Sr$_2$Cu$_4$GaSn$_3$ (P$\bar{4}$m2), neutral $\mathrm{Ga_{Sn}}$ defect (4-fold site), 30-atom cell, from the pure elements
functional: PBEsol
remark: doubtful
defect formation enthalpy ΔH$_f$: 0.13 eV

KUF$_6$ (R$\bar{3}$), (11$\bar{2}$0) slab, 11.5 Å film
functional: HISS
ionization potential (IP): 10.32 eV

Sn$_5$Se$_4$ (P2$_1$/c), (010) slab, 8.5 Å film
functional: PBEsol
WF: 4.51 eV

Cr$_3$Mn$_4$ (I4/mmm)
functional: HSEsol
density of states within about 0.2 eV of the Fermi energy: 0.694 states/eV per atom

L21 CeCu2In
functional: r2SCAN
density of states within about 0.4 eV of the Fermi energy: 0.733 states/eV per atom

alpha′-Ag$_3$In, (311) slab, 5.0 Å film
functional: PBEsol
remark: doubtful
density of states within about 0.2 eV of the Fermi energy: 0.279 states/eV per atom

Cs$_2$PdHgCl$_6$ (I4/mmm)
functional: PET-OMAD-S+D3(BJ) (machine-learned potential)
E$_f$: -1.31 eV per atom

LuAu$_3$, thin (100)-oriented layer, about 7 Å thick
functional: PBEsol
WF: 4.25 eV

Na$_2$MgC$_2$O$_6$ (R$\bar{3}$)
functional: LDA
calculated maximum bandgap in the neighbourhood of the Fermi energy: 4.356 eV
calculated electronic gap between occupied and empty levels: 4.356 eV

Ir$_8$In (I4/mmm), (110) slab, 11.6 Å film
functional: PBEsol
WF: 5.55 eV

HfZr5N3 (Cmmm), neutral Zr vacancy (site 3 of 4), 36-atom cell, from the pure elements
functional: vdW-DF2
remark: doubtful: it includes the strain energy of another functional's geometry
defect formation enthalpy ΔH$_f$: 2.75 eV

InGaSn$_2$ (P4/mmm), $\mathrm{Cd_{Ga}}$ defect, 1 in 8
functional: HSE06
remark: doubtful: the cells may differ in a second way, such as a distortion that only some of them made, so their differences needn't come from the stated change
density of states within about 0.4 eV of the Fermi energy: 0.428 states/eV per atom

RhNi (I4$_1$/amd), neutral $\mathrm{H_{i}}$ defect, 36-atom cell, Rh-rich
functional: MACE-MPA-0 (machine-learned potential)
defect formation enthalpy ΔH$_f$: 0.01 eV

NbV$_4$B$_6$ (Cmmm), $\mathrm{Ta_{V}}$ defect (site 2 of 2), 1 in 16
functional: HSE06
remark: doubtful: it includes the strain energy of another functional's geometry
substitution energy E$_{sub}$: 0.35 eV

Ti6Rh7Al16 (Fm-3m), neutral Rh-on-Ti antisite, 29-atom cell, from the pure elements
functional: HSE06
remark: doubtful: it includes the strain energy of another functional's geometry
defect formation enthalpy ΔH$_f$: -0.43 eV

VCoNi2Si5 (Imm2)
functional: HSE06
remark: doubtful: the average over energy may be far from the value at the Fermi level itself, and can even change the other way
density of states within about 0.2 eV of the Fermi energy: 0.172 states/eV per atom

HfRh$_2$Al$_5$ (I4/mmm)
functional: PBEsol
density of states within about 0.4 eV of the Fermi energy: 0.385 states/eV per atom

Hf3Zr2S2Se8, P substituting for Se (site 4 of 8) in a sheet, 6.25% P
functional: EV93
WF: 5.59 eV

MgPb$_3$Sn$_2$Te$_6$ (P$\bar{1}$), neutral $\mathrm{V_{Te}}$ defect (next to 3 Pb and 3 Sn), 36-atom cell, from the pure elements
functional: optB86b-vdW
remark: doubtful: it includes the strain energy of another functional's geometry
defect formation enthalpy ΔH$_f$: 2.21 eV

LiTl2TiCl6 (P-3m1), (10-10) surface, 11.9 Å film
functional: HSE06
max. atomic spin moment m$_s$: 0.856 Bohr magnetons

Na$_3$SmBr$_6$ (R$\bar{3}$)
functional: PBEsol
volume per atom: 31.8 Å³ per atom

Hf2PtS2TeSe3 (Cm)
functional: r²SCAN+D3(BJ)
volume per atom: 24.1 Å³ per atom

LaRh$_2$Zn$_5$ (Immm)
functional: r²SCAN+D3(BJ)
E$_f$: -0.42 eV per atom

Cu2ZnGeTe4 (I-4), Sc substituting for Cu (site 2 of 2), 1 in 8
functional: r²SCAN+SOC
remark: doubtful: it includes the strain energy of another functional's geometry
substitution energy E$_{sub}$: -1.24 eV